First-principles data

formula  symmetry  functional  remark  result
La2ZnGe  Fm-3m  HISS+SOC  -  lowest q = 0 optical phonon frequency ν_opt (minus sign if imaginary) 113.1 cm-1
Sn₄AsI₅  C2/m  GGA-PBEsol  without LO-TO splitting  ω_max(Γ) 146 cm-1
Cd2Si3GeO10  P-1  HSE  -  theoretical minimum direct band gap 4.987 eV
BeZn₂Se₂Te  P3m1  GGA-PBEsol  -  lowest q = 0 optical phonon frequency ν_opt (minus sign if imaginary) 50.63 cm-1; mean κ_lat (T = 300 K) 17.94 W/m·K; phonon thermal conductivity κ_ph in the plane normal to c at 300 K 19.64 W/m·K; lattice thermal conductivity in the c direction at 300 K 14.53 W/m·K; orientation-averaged phonon thermal conductivity at 300 K for isotopically pure material 19.24 W/m·K